| Compound | Space group | Case | Theory | Remark | Result |
|---|---|---|---|---|---|
| Cu on Si's site near the interface of pseudomorphic Si0.75Ge0.25 on Si(001) | - | site with 4 bonded Si neighbours, 2.0 Å into Si from interface 1 | hybrid DFT (HSE06) | one site in one model | net spin moment (charge state -3) 0.00 μB; length of the Cu atom's shortest bond, to Si (charge state -3) 2.247 Å; intrinsic atomic orbital (IAO) charge of the Cu atom (charge state -3) 0.65 e |
| pristine Si(001)(2×1) | - | band of the wag of GeH2 bonded to Ge (one mode per cell) at the reacting site after the step Ge2H6(g) → Ge2H5* + H* (at neighbouring atoms of two dimers in one row (bare Si and bare Ge)), simulation cell of 2.4 nm² | r2SCAN+rVV10 | the product may have lower forms | share of the named motion in the band 80 % |
| amorphous gallium zinc oxide with an atomic Ga:Zn ratio of 5:1 | - | O atom (bonded to 3 Ga; 3.22 Å from the defect) at an O vacancy holding one H (charge -1; as H on metal; the missing O was bonded to 2 Ga and 1 Zn; nearest metals Ga at 1.4 Å, Ga at 1.8 Å, Zn at 2.8 Å, Ga at 3.2 Å and Ga at 3.3 Å) | LAK on r2SCAN geometries | such values missed their lab check; a learned potential made the glass; metals trap two of the electrons | quadrupole coupling C_Q of ¹⁷O -3.26 MHz |
| reaction Ru(dmpd)2(g) + 11 O2(g) → Ru(s) + 8 CO2(g) + 6 CO(g) + 11 H2(g) | - | dmpd: 2,4-dimethylpentadienyl | RPBE//rev-vdW-DF2 | this method missed its lab check, putting depositions too far uphill | electronic reaction energy -35.71 eV; reaction free energy with each gas at 1 bar (200 °C) -45.95 eV; reaction free energy with each gas at 1 bar (300 °C) -47.66 eV; reaction free energy with each gas at 1 bar (400 °C) -49.38 eV |
| an extra Sn atom in amorphous TiO2 | - | charge +2, Fermi level at mid-gap, mean over cells' lowest sites | DFT (r2SCAN) | not checked against measurements; a learned potential made the glass | solution energy (against bulk Sn) -1.70 eV; solution energy (against a free Sn atom) -4.83 eV |
| C on O's site near the interface of amorphous HfO2 on amorphous InGaZnO4 | - | 6.7 Å into the amorphous InGaZnO4 from interface 1 | DFT (r2SCAN) | one site in one model; shallow levels aren't counted; includes a wider rearrangement of the stack | stable charge across the gap of amorphous InGaZnO4 6 e |
| O diffusion in Rh toward the stepped (211) surface | - | 9.9 at./nm² of adsorbed O (7 per simulation cell), weakest-bound atom migrating from the deeper (2.15–4.3 Å) to the shallower (≤ 2.15 Å) subsurface region, most stable site in each, others as surface spectators | BEEF-vdW on rescaled rev-vdW-DF2 geometries | not checked against measurements; a whole plane shifted sideways, so it may depend on the slab's size; a lower route may have been missed; not the effective barrier, as the route passes a lower minimum that would trap the atom | energy of the saddle point relative to the starting site (without zero-point energy) 1.28 eV |
| the gas-phase ligand exchange IrF6 + Ga(CH3)3 → Ir(CH3)F5 + Ga(CH3)2F | - | - | ωB97X-D3(BJ) | - | reaction entropy at 298 K and 1 bar 36.9 J/(mol K); zero-point contribution to the reaction enthalpy 1.1 kJ/mol |
| OH-terminated α-cristobalite SiO$_{2}$(101) with 4.9 single Si-OH groups per nm² | - | band of the Si-O stretch of O bonded to Si and Sn (mixed with the Sn-O stretch of O bonded to Si and Sn; one mode per cell) at the reacting site before the step Sn-O-H* + HfCl4 → Sn-O-HfCl3* + HCl (earlier: SnCl4 binds at O-H and loses Cl as HCl, then H2O replaces the grafted group's Cl with OH, releasing HCl (three times)), simulation cell of 1.6 nm² | r2SCAN+rVV10 | - | mean length of the stretching bonds 1.606 Å; Cartesian force constant between the bond's two atoms (along the bond) 28.2 eV/Å²; share of the named motion in the band 64 % |
| AlN | - | Ca$_{\mathrm{Al}}$–V$_{\mathrm{N}}$, in the q = -2 charge state | DFT (r2SCAN) | the vacancy's electrons may be shared out unevenly | Bader charge of N (one atom 3.1 Å from the defect's centre) -2.40 e; Bader charge of N (one atom 3.2 Å from the defect's centre) -2.40 e; Bader charge of Al (mean over 2 atoms 3.3 Å from the defect's centre) 2.39 e; Bader charge of N (one atom 3.3 Å from the defect's centre) -2.42 e; Bader charge of N (one atom 3.4 Å from the defect's centre) -2.45 e; Bader charge of N (one atom 3.6 Å from the defect's centre) -2.41 e |
| amorphous In-Ga-Zn oxide (In:Ga:Zn = 1:2:1) | - | In atom (with a share of the trapped electrons; neighbours O at 2.13, 2.16, 2.16 and 2.58 Å; nearest metal Zn at 2.59 Å; 2.55 Å from the defect) at an O vacancy holding one H (charge -1; as H on metal; the missing O was bonded to 1 In, 1 Ga and 1 Zn; nearest metals Ga at 1.8 Å, Zn at 2.1 Å, In at 2.6 Å, Zn at 3.0 Å and Ga at 3.2 Å) | DFT (r2SCAN) | such values missed their lab check, which had only other elements; a learned potential made the glass; it may ionize in a larger cell; metals trap two of the electrons, and in HSE06 such forms are almost never as stable as charge +1 | quadrupole coupling C_Q of ¹¹⁵In -290 MHz; field-gradient asymmetry η 0.31 |
| abstraction reaction SiH$_{3}$N(CH$_{3}$)$_{2}$ + CF$_{3}$ → SiH$_{2}$N(CH$_{3}$)$_{2}$ + CHF$_{3}$ in the gas phase | - | - | PW6B95-D3(BJ)//ωB97X-D3(BJ) | the same calculation in ωB97M-V missed its lab check on activation energies | activation enthalpy at 298 K (from separated reactants, doublet path) 4.3 kJ/mol |
| amorphous In-Ga-Zn oxide (In:Ga:Zn = 10:1:1) | - | O atom (bonded to 3 In; to 3 In and 1 Zn without the defect; 2.15 Å from the defect) at an O vacancy with one H 3.6 Å away (charge -1; as H on metal; the missing O was bonded to 3 In and 1 Zn; the metals nearest to the vacant site are In at 1.7 Å, In at 2.0 Å, In at 2.3 Å, In at 3.5 Å and In at 3.9 Å) | DFT (r2SCAN) | such values missed their lab check; a learned potential made the glass; it may ionize in a larger cell; metals trap two of the electrons, and in HSE06 such forms are almost never as stable as charge +1 | quadrupole coupling C_Q of ¹⁷O 4.83 MHz; field-gradient asymmetry η 0.52 |
| α-Al$_{2}$O$_{3}$ | - | Ca$_{\mathrm{Al}}$–La$_{\mathrm{Al}}$, charge 0, spin 1/2, about C1 symmetry, nucleus: Al with 6 O at 1.86 to 1.99 Å, 1.86 Å from the atom with the most spin | hybrid DFT (HSE06) | the sign means little, as η is near 1 | quadrupole coupling eQVzz/h of ²⁷Al -2.70 MHz; field-gradient asymmetry η 0.93 |
| substitutional zinc (Zn_Hf) near the interface in an amorphous HfO$_{2}$-on-InGa$_{3}$Zn$_{2}$O$_{8}$ stack, both layers amorphous | - | within a-HfO$_{2}$, 2.5 Å beyond interface 2, first shell of 6 O | HISS | one site in one model; includes a wider rearrangement of the stack; involves a charge at which the stack's own anions bond to each other; not converged with the cell's size; the same calculation in HSE06 missed its lab check | transition level above valence band of amorphous InGa3Zn2O8 (+2/0) 1.75 eV; transition level above valence band of amorphous InGa3Zn2O8 (0/-2) 2.25 eV |
| ceria (ceric oxide) | - | Bi-on-Ce substitution | DD-RSH-CAM | - | distance from the Bi atom to its nearest neighbour, O (charge +1) 2.25 Å; displacement of the Bi atom from the lattice site (charge +1) 0.00 Å; distance from the Bi atom to its nearest neighbour, O (charge 0) 2.20 Å; displacement of the Bi atom from the lattice site (charge 0) 0.01 Å; distance from the Bi atom to its nearest neighbour, O (charge -1) 2.44 Å; displacement of the Bi atom from the lattice site (charge -1) 0.01 Å |
| amorphous Ga-Zn oxide (Ga:Zn = 1:2) | - | O atom (bonded to 2 Ga and 2 Zn; 3.12 Å from the defect) at an O vacancy (charge 0; the missing O was bonded to 2 Ga and 2 Zn; nearest metals Ga at 1.5 Å, Zn at 1.5 Å, Ga at 1.9 Å, Zn at 2.9 Å and Ga at 3.5 Å) | DFT (r2SCAN) | not checked against measurements; a learned potential made the glass; with the core hole its sign may differ | initial-state O 1s binding-energy shift (relative to its element's mean in the defect-free film) 0.02 eV; initial-state O 1s binding-energy shift (relative to the same atom without the defect) 0.02 eV |
| 4H-SiC | - | Cl on the C site next to vanadium on the Si site, 4H polytype, charge +3, spin 1/2, on the quasi-cubic site of C and the quasi-cubic site of Si, about Cs symmetry, nucleus: Cl with 3 Si at 2.30 to 2.31 Å and 1 V at 2.47 Å, part of the defect, 2.47 Å from the atom with the most spin | r2SCAN on HSE06 geometries | - | quadrupole coupling eQVzz/h of ³⁵Cl 3.42 MHz; net spin on the atom (in its Voronoi cell) 0.007 electrons |
| near-interface N vacancy complexed with 2 H atoms at Al$_{2}$SiO$_{5}$/GaN(0001) | - | depth 1.5 Å in the GaN, Ga-polar (0001) face against Al$_{2}$SiO$_{5}$, interface 1 | DFT (r2SCAN) | one site in one model; the defect moves or rebonds away from this site; its depth differs with its charge; not checked against measurements | binding energy (positive if bound) relative to 2 separate atoms of interstitial H 5.1 Å into the GaN (Fermi level at the CBM of GaN) 3.75 eV |
| the reaction Ti(NH2)Cp2* + H* → Ti(NH2)(Cp)* + CpH* on N/Ti-terminated TiN(100) | - | - | optB88-vdW//rev-vdW-DF2 | this method puts whole depositions too far uphill | reaction energy (each species adsorbed separately) 0.30 eV |
| GaAlSb$_{2}$ | No. 115 | point defect Ir$_{\mathrm{Al}}$, alloy with an ordered atomic arrangement | r2SCAN+rVV10 with HSE06 band edges | a lower state may be missing; unreliable, as a larger cell changes the relaxation energy greatly | relaxation energy (electron capture at charge +1) 0.19 eV; mean phonon energy (electron capture at charge +1) 15 meV |
| Ni_S in free-standing monolayer 1T-SnS$_{2}$ | - | - | rev-vdW-DF2 | the same atoms are lower as another defect; not checked against measurements | formation energy when neutral (from fcc Ni and α-S) 2.26 eV |
| amorphous indium gallium oxide with an atomic In:Ga ratio of 1:5 | - | Ga atom (bonded to 5 O at 1.88 to 2.11 Å), no defects, quench #4 | r2SCAN with semicore states | such values missed their lab check; a learned potential made the glass | quadrupole coupling C_Q of ⁷¹Ga -12.3 MHz |
| non-crystalline In–Ga–Zn oxide with [In]:[Ga]:[Zn] = 2:1:3 | - | O atom (bonded to 1 In, 1 Ga and 1 Zn at 1.84 to 2.12 Å), no defects, quench #7 | r2SCAN with semicore states | such values missed their lab check; a learned potential made the glass | quadrupole coupling C_Q of ¹⁷O 4.84 MHz |
| MgO | - | Ga$_{\mathrm{Mg}}$–V$_{\mathrm{O}}$, in the q = +1 charge state | DFT (r2SCAN) | - | Bader charge of Mg (mean over 4 atoms 2.4 Å from the defect's centre) 1.66 e; Bader charge of O (mean over 4 atoms 2.4 Å from the defect's centre) -1.60 e; Bader charge of O (one atom 3.1 Å from the defect's centre, the lower in value of 2 sorts there) -1.68 e; Bader charge of O (one atom 3.1 Å from the defect's centre, the higher in value of 2 sorts there) -1.61 e; Bader charge of Mg (one atom 3.1 Å from the defect's centre) 1.66 e; Bader charge of O (mean over 4 atoms 3.7 Å from the defect's centre) -1.68 e |
| bare Ag(111) substrate | - | ordered monolayer of the phosphonic acid C12H11O3P (R-PO(OH)2 → RPO3H* + ½ H2, R = biphenyl-4-yl), surface density 3.97 molecules per nm², 2 in each cell | rev-vdW-DF2 | this kind of calculation missed its lab check | monolayer thickness (from the uncoated surface's top atom to the molecules', not counting H) 10.3 Å |
| gaseous PhNHMe | - | name: N-methylaniline | binary-encounter-Bethe (BEB) theory on G0W0 levels//ωB97X-D3(BJ) | not checked against measurements | electron-impact ionization rate coefficient (Maxwellian electrons, kT = 2 eV) 9.1e-16 m³/s; electron-impact ionization rate coefficient (Maxwellian electrons, kT = 3 eV) 5.6e-15 m³/s; electron-impact ionization rate coefficient (Maxwellian electrons, kT = 5 eV) 3.1e-14 m³/s; electron-impact ionization rate coefficient (Maxwellian electrons, kT = 10 eV) 1.5e-13 m³/s |
| Si-site Mg at the symmetric tilt grain boundary with (114) boundary plane and [1$\bar{1}$0] tilt axis in C11b WSi$_{2}$ | - | one segregated atom for every 0.82 nm² of boundary | RPBE | not checked against measurements | segregation energy from a substitutional site in bulk WSi2 (negative if bound) (most stable site) -0.29 eV |
| a single Ir adatom on Pd(111) | - | - | transition-state theory on PBEsol | the same calculation in r2SCAN+rVV10 missed its lab check on barriers; only a scale, as the barrier is under 3 kT | rate per path of hopping in the easiest direction (250 °C) 1.9e+11 s⁻¹; rate per path of hopping in the easiest direction (400 °C) 3.2e+11 s⁻¹ |
| Dy$_{2}$O$_{3}$ | No. 206 | point defect As$_{\mathrm{O}}$, at the chemical-potential limit giving the lowest formation energy, Δμ(As) = 0 eV, Δμ(O) = -3.94 eV (elemental references) | r2SCAN with HSE06 band edges | an unsure finite-size correction; the guest's 4f shell is frozen; not checked against measurements | formation energy with Fermi level at valence band top (charge +7) -7.59 eV; formation energy with Fermi level at valence band top (charge +6) -6.59 eV |
| substitutional aluminum (Al_Hf) near the interface in an amorphous HfO$_{2}$-on-Al$_{2}$O$_{3}$ stack, both layers amorphous | - | within a-HfO$_{2}$, 2.2 Å beyond interface 2, first shell of 6 O | DFT (r2SCAN) | one site in one model; shallow levels aren't counted | stable charge with the Fermi level at the VBM of amorphous HfO2 1 e; stable charge with the Fermi level at the CBM of amorphous HfO2 -1 e |
| the gas-phase reaction RuCp2 + Si(NH2)4 → Ru(NH2)Cp + Si(NH2)3(cyclo[CHCHCHCHCH]) | - | second reactant: a molecular model of an amino group; surface modeled: silicon nitride | transition-state theory with Eckart tunneling on PW6B95-D3(BJ)//ωB97X-D3(BJ) | not checked against measurements; in ωB97M-V at 300 °C it's limited by the products' separation, so only an upper bound; a second search found a slower path, over a saddle | log10 of the rate constant in cm³ molecule⁻¹ s⁻¹ (100 °C, high-pressure limit) -54.6; log10 of the rate constant in cm³ molecule⁻¹ s⁻¹ (200 °C, high-pressure limit) -44.3; log10 of the rate constant in cm³ molecule⁻¹ s⁻¹ (300 °C, high-pressure limit) -37.7; log10 of the rate constant in cm³ molecule⁻¹ s⁻¹ (400 °C, high-pressure limit) -33.8 |